Formula, Space group, Case, Method, Remark, Result
Ba2InO3Br, P4/nmm, at 300 K, r²SCAN, -, lattice thermal conductivity 1.9 W m-1 K-1; lattice thermal conductivity κl in the absence of isotopic disorder 1.9 W m-1 K-1; lattice thermal conductivity including grain-boundary scattering (100 nm grains) 1.6 W m-1 K-1; lattice heat diffusivity 1.0 mm²/s; isochoric volumetric heat capacity 1.84 MJ/(m³ K); heat-capacity-weighted anharmonic linewidth-to-frequency ratio in percent 5.9
NdCuOTe, P4/nmm, -, r²SCAN, -, Nd–O nearest-neighbor distance 2.36 Å; Cu–Te nearest-neighbor distance 2.65 Å
NaSbP2S6, P21, holes, r²SCAN + spin-orbit coupling, -, "S (300 K, doping 1e+18 cm⁻³) 596 uV/K; S (300 K, doping 1e+19 cm⁻³) 399 uV/K; S (300 K, doping 1e+20 cm⁻³) 209 uV/K; S (300 K, doping 1e+21 cm⁻³) 73 uV/K"
Y6ScSe8, Fm-3m, -, r²SCAN, -, Tc with μ* = 0.10 0.81 K; Tc with μ* = 0.16 0.14 K
V2C, P-3m1, at 300 K, r²SCAN, -, median mean free path Λ of thermal energy carriers 140 nm; thermal-conductivity-weighted median phonon group velocity 3.9 km s⁻¹; median relaxation time τ of the heat carriers 28 ps
ordered Sc0.25Al0.75N, Cm, -, r²SCAN, signs depend on the cell's orientation, nonlinear optical coefficient d32 7.82 pm/V; nonlinear optical coefficient d31 -3.72 pm/V; nonlinear optical coefficient d13 3.04 pm/V; nonlinear optical coefficient d11 1.70 pm/V; nonlinear optical coefficient d12 1.00 pm/V; nonlinear optical coefficient d33 0.15 pm/V
CdBeS2, I-42d, -, r²SCAN, -, Kurtz–Perry effective second-harmonic generation coefficient dKP 7.62 pm/V; maximum SHG coefficient d for parallel pump and harmonic polarizations 10.4 pm/V; Miller's delta 0.091 pm/V
Sr2WN3, P-1, electrons as charge carriers, HSE06 + spin-orbit coupling, -, "S (600 K, doping 1e+18 cm⁻³) -607 uV/K; S (600 K, doping 1e+19 cm⁻³) -409 uV/K; S (600 K, doping 1e+20 cm⁻³) -219 uV/K; S (600 K, doping 1e+21 cm⁻³) -69 uV/K"
Nd2NiMnO6, P21/c, -, r²SCAN+U, -, ω_max 674 cm⁻¹; maximum longitudinal phonon frequency at the Gamma point 653 cm⁻¹; phonon band center 339 cm⁻¹; Debye temperature θD from the average phonon frequency 651 K; largest gap in the phonon spectrum 24 cm⁻¹; vibrational energy at 0 K 63.1 meV per atom
CaAl2SiN4, Pmn21, -, r²SCAN, -, average Ca vibrational frequency ωav 252 cm⁻¹; average Al vibrational frequency ωav 414 cm⁻¹; average Si vibrational frequency ωav 524 cm⁻¹; average N vibrational frequency ωav 597 cm⁻¹
Ca3SiO4Br2, P-1, holes, r²SCAN + spin-orbit coupling, -, "S (900 K, doping 1e+18 cm⁻³) 786 uV/K; S (900 K, doping 1e+19 cm⁻³) 588 uV/K; S (900 K, doping 1e+20 cm⁻³) 390 uV/K; S (900 K, doping 1e+21 cm⁻³) 196 uV/K"
SrY2Si3O10, P-1, electrons, HSE06 + spin-orbit coupling, -, "S (900 K, doping 1e+18 cm⁻³) -542 uV/K; S (900 K, doping 1e+19 cm⁻³) -345 uV/K; S (900 K, doping 1e+20 cm⁻³) -161 uV/K"
KHgSbS3, C2/c, -, r²SCAN and r²SCAN+rVV10, -, static εr 14.0
MgIn2F8, C2/m, -, r²SCAN, -, formation energy from the elements -3.06 eV atom⁻¹
Pb2PdCl6, P21/c, -, r²SCAN+rVV10 and r²SCAN, -, electron–LO-phonon coupling constant αe 7.77; average LO phonon energy 18 meV
half-Heusler HfRhAs, F-43m, -, r²SCAN, signs depend on the cell's orientation, piezoelectric coefficient d14 3.6 pC/N